Calculations on a Ga atom (with a share of the trapped electrons; neighbours O at 1.89, 1.90 and 1.93 Å; nearest metal Ga at 2.63 Å; 1.65 Å from the defect) at an O vacancy (charge 0; the missing O was bonded to 3 Ga; nearest metals Ga at 1.6 Å, Ga at 1.7 Å, Ga at 2.3 Å, Ga at 3.2 Å and Ga at 3.3 Å) in a-GaZnO (Ga:Zn = 5:1) with r2SCAN ΔSCF (remark: not checked against measurements; a learned potential made the glass; includes a lasting rearrangement of the glass) yield a ΔE_B(Ga 2p) with respect to the pristine-film Ga average of -0.31 eV.
Calculations on C in bcc Ta at the Σ = 3 symmetric tilt boundary, GB plane (112), rotation axis [1-10] (1 solute atom per 0.80 nm²) with RPBE (remark: the same calculation in r2SCAN missed its lab check) yield a solute binding energy at the most stable site relative to an interstitial site in bulk Ta, negative if bound of -0.48 eV.
Calculations on the Ga-vacancy pair (Ga_Al–Va_Al) in wurtzite AlN [P6₃mc] (spin state with total moment 2 μB for defect charge +1 and 3 μB for defect charge 0) with HSE06 (remark: may be a broken-symmetry spin state; such barriers missed their lab check, and real ones can be far lower) yield a classical hole capture barrier at charge 0 from the configuration coordinate diagram of 0.18 eV and a Marcus barrier for valence-band hole capture by the 0 charge state of 0.18 eV.
Calculations on the pure Ir (fcc) Σ9 (221)[1-10] symmetric tilt boundary (strained perpendicular to the boundary plane at 0 K, in-plane lattice constants frozen, 76-site cell, smallest lateral dimension 5.4 Å, interboundary distance 13 Å, ENCUT 450 eV, strain from the clean-bicrystal length) with r2SCAN yield a most-stretched Ir–Ir bond length at peak stress of 3.28 Å, a largest empty-sphere radius at the maximum stress, measured to nuclear centers of 2.3 Å and a greatest lateral slip between neighboring atoms at the critical strain (peak stress) of 0.1 Å.
With rev-vdW-DF2, we obtain for the band of the Si-N stretch of NH2 bonded to Hf and Si (the lower in wavenumber of 2 such; one mode per cell) at the reacting site after the step N-H* + N-Hf(NH2)3* → (N)2Hf(NH2)2* + NH3 (earlier: HfCl4 binds at N-H and loses Cl as HCl, then NH3 replaces the grafted group's Cl with NH2, releasing HCl (three times)) on β-Si3N4(0001) with 6.0 NH2 and 6.0 NH per nm² (1.5 nm² cell) (remark: such values missed their lab check in r2SCAN+rVV10; the product may have lower forms) a harmonic vibrational frequency of 742 1/cm.
Calculations on the gas-phase electron-impact process AlBr₃·thf + e⁻ → AlBr₃⁺ + thf + 2 e⁻ (thf: tetrahydrofuran) with CCSD(T)//ωB97X-D3(BJ) (remark: not checked against measurements) yield a thermochemical threshold at 0 K of 12.14 eV.
With HSE06, we obtain for Al on Ga's site near the interface of pseudomorphic Al0.25Ga0.75N on GaN(0001) (3.6 Å into the GaN from interface 1, the Ga face, (0001), of GaN against Al0.25Ga0.75N, at a site bonded to 4 N) (remark: one site in one model) a M_tot (spin) for charge state 0 of 0.00 μ_B, a minimum bond length at the Al atom (Al–N bond), charge state 0 of 1.895 Å and an IAO charge of the Al atom, charge state 0 of 1.08 e.
With DD-RSH-CAM, we obtain for Pd on the Y site (Pd_Y) in monoclinic YAl₃N₄ [Cm] (ordered alloy) (remark: less sure for a partly filled d or f shell) an ε(3+/+) − E_v of 0.97 eV, an E_c − ε(3+/+) of 3.29 eV, an ε(+/0) − E_v of 1.38 eV, an E_c − ε(+/0) of 2.88 eV, an ε(0/−) − E_v of 2.22 eV and an E_c − ε(0/−) of 2.04 eV.
Calculations on a free-standing (110) film of 6 cation layers cut from tetragonal (P42/nmc) HfO2 (indexed on a 3.6 × 3.6 × 5.2 Å cell, with 2 NH3 taken up on each face per 26 Å² cell) with r2SCAN+rVV10 (remark: not checked against measurements; it may have no barrier to the lower form; only metastable) yield a cation-plane spacing d(1–2), numbered from the outermost plane, mean of top and bottom of 2.482 Å, a cation-plane spacing d(2–3), numbered from the outermost plane, mean of top and bottom of 2.537 Å and a cation-plane spacing d(3–4), numbered from the outermost plane, mean of top and bottom of 2.523 Å.
Calculations on gaseous GeMe2(OH)2 (name: dihydroxydimethylgermane) with binary-encounter-Bethe (BEB) theory on G0W0 levels//ωB97X-D3(BJ) (remark: this method missed its lab check) yield a maximum total ionisation cross section by electron impact of 13.5 Å².
Calculations on an O atom (bonded to 2 In and 2 Zn; 2.63 Å from the defect) at an O vacancy (charge 0; the missing O was bonded to 1 In and 3 Zn; nearest metals Zn at 1.5 Å, Zn at 1.5 Å, In at 2.1 Å, Zn at 2.5 Å and Zn at 3.0 Å) in amorphous In-Zn oxide (In:Zn = 1:3) with r2SCAN (remark: not checked against measurements; a learned potential made the glass; it may ionize in a larger cell; with the core hole its sign may differ) yield an O 1s binding energy shift in the initial-state approximation, relative to the O mean in the pristine film of -0.01 eV and an O 1s binding energy shift without final-state effects, relative to the same atom in the absence of the defect of 0.15 eV.
Calculations on SiH₂Cl₂* → SiHCl₂* + H* on I-precovered, Si-terminated Mo₃Si(110) (5.9 I/nm²) (A = 1.35 nm²) with rev-vdW-DF2 yield a stretched Si-H bond length in the TS geometry (bond breaking) of 1.87 Å, a TS imaginary mode frequency with a frozen slab (absolute value) of 302 1/cm, a net adsorbate charge at the transition state from Bader analysis of -0.41 e and a change in forward activation energy on including zero-point energy of -0.08 eV.
Calculations on Tc on Zr's site in monoclinic ZrO2 [P21/c] (charge -1, spin 1, about C1 symmetry) with DD-PBE0 on HSE06 geometries yield a total net spin on oxygen atoms of 0.28 electrons, a total net spin on technetium atoms of 1.69 electrons and a total net spin on zirconium atoms of 0.03 electrons.
With r2SCAN+rVV10, we obtain for an O vacancy near the interface of SiO2 on Si0.5Ge0.5(001) strained to Si (2.0 Å into the amorphous SiO2 from interface 1, total charge 0, reaction: Si-Si + HF → Si-F + H-Si) (remark: one path at one site in one model; an end point may not be fully relaxed; more than one step, with one saddle converged; not checked against measurements) a relative energy of the transition state (zero: separated neutral site and HF gas molecule) of 0.70 eV.
Calculations on cleavage along the (10-11) plane of hexagonal Co [P6₃/mmc] (interlayer spacing 1.56 Å at the cleavage plane) with PBEsol yield an energy per unit area to pull the two half-crystals rigidly apart by 0.15 Å of 0.176 J/m², an energy per unit area to pull the two half-crystals rigidly apart by 0.3 Å of 0.594 J/m², an energy per unit area to pull the two half-crystals rigidly apart by 0.45 Å of 1.135 J/m², an energy per unit area to pull the two half-crystals rigidly apart by 0.56 Å of 1.560 J/m², an energy per unit area to pull the two half-crystals rigidly apart by 0.6 Å of 1.716 J/m² and an energy per unit area to pull the two half-crystals rigidly apart by 0.8 Å of 2.468 J/m².
Calculations on the reaction Zn(C2H5)2* → Zn(C2H5)* + C2H5* on Ru(0001) precovered with 15.7 Zn per nm² (1.02 nm² cell) with harmonic transition-state theory on RPBE//rev-vdW-DF2 (remark: may be too fast, as any rise to the separated fragments isn't counted) yield a log10 of the reaction probability per gas-surface collision at 300 °C of -11.3.
Calculations on the Au-Sn pair (Au_Si–Sn_Si) in diamond cubic Si [Fd-3m] (charge 0, spin 1/2, about Cs symmetry, nucleus: Au with 3 Si at 2.36 to 2.40 Å and 1 Sn at 2.67 Å, part of the defect, 2.4 Å from the atom with the most spin) with r2SCAN on HSE06 geometries yield an atomic spin population (Voronoi partitioning) of 0.163 electrons.
Calculations on PF adsorbed on Al-terminated Ni2Al3(10-11) with r2SCAN+rVV10//rev-vdW-DF2 (remark: the same calculation in rev-vdW-DF2 missed its lab check) yield a reaction energy to form it from the gases HF, PH₃ and H₂ of -1.95 eV.
Calculations on a near-interface Ge dangling bond with three Ge back-bonds at HfO₂/Ge(001) (0.7 Å into the Ge from interface 2, the lower (001) face of Ge against HfO2, total charge 0, reaction: Ge• + HF → Ge-F + H) with LC-ωPBE (remark: one path at one site in one model; the released atom ends up bonded, not free; an end point may not be fully relaxed; not checked against measurements) yield an energy change from the isolated neutral dangling bond and gaseous HF to the initial state of -0.62 eV and an E_TS − E(DB⁰) − E(HF, gas) of -0.43 eV.
Calculations on the band of the antisymmetric C-H stretch of CH2 bonded to C and Zn (one mode per cell) at the reacting site after the step O-SiMe3* + ZnEt2 → O-ZnEt* + SiMe3Et (earlier: SiMe3(NMe2) binds at O-H and loses NMe2 as HNMe2) on hydroxylated (101) face of α-cristobalite SiO₂ with 4.9 OH nm⁻² present as single silanols (simulation cell of 1.6 nm²) with r2SCAN+rVV10 (remark: not checked against measurements; the product may have lower forms) yield an IR intensity per cell with the field normal to the surface of 1.6 km/mol.
With r2SCAN on HSE06 geometries, we obtain for F on O's site next to Li on Ga's site in beta-Ga2O3 [C2/m] (charge 0, spin 1/2, on the Ga site with 4 O at a mean 1.84 Å and the O site with 3 Ga at a mean 1.91 Å, about C1 symmetry, nucleus: Ga with 6 O at 1.92 to 2.08 Å, 2.02 Å from the atom with the most spin) a ⁶⁹Ga quadrupolar coupling constant C_Q of -8.75 MHz and an atomic spin population (Voronoi partitioning) of -0.007 electrons.
With LAK on r2SCAN geometries, we obtain for an O atom (neighbours Zn at 1.92 Å (which has 4 O), Zn at 2.04 Å (4 O), Ga at 2.08 Å (4 O), In at 2.12 Å (5 O); 2.49 Å from the defect) at an O vacancy (charge 0; the missing O was bonded to 2 Ga and 2 Zn; nearest metals Ga at 1.5 Å, Ga at 1.6 Å, Zn at 2.5 Å, Zn at 2.8 Å and Zn at 3.3 Å) in amorphous In-Ga-Zn oxide (In:Ga:Zn = 1:1:4) (remark: such values missed their lab check; a learned potential made the glass; includes a lasting rearrangement of the glass) a ¹⁷O C_Q of 1.60 MHz and an asymmetry η_Q of the quadrupole coupling tensor of 0.32.
With PW6B95-D3(BJ)//ωB97X-D3(BJ), we obtain for the reactant complex of the gas-phase abstraction Ir(EtCp)(CO)2 + CH3 → Ir(cyclo[C(CH2CH2)CHCHCHCH])(CO)2 + CH4 (doublet state) (remark: not checked against measurements) a H(298 K) − ΣH(free reactants, 298 K) of -6.0 kJ/mol.
With LC-ωPBE-D3(BJ)/SMD//B3LYP-D4, we obtain for Ge–O bond cleavage in GeH(SiH₃)₂-OH (a cluster model of SiGe) by HF together with H₃O⁺ in aqueous solution (associative mechanism, 3 additional explicit waters, preformed etchant complex at 1 mol/L) (remark: this method missed its lab check; rough, as its top isn't a saddle) a ΔG‡ at 25 °C (maximum rise in G from the reactants or any prior minimum) of 14.7 kJ/mol and a decadic logarithm of the Eyring–Polanyi rate per bond in s⁻¹ at 25 °C with the pre-formed etchant complex at 1 mol dm⁻³ of 10.2.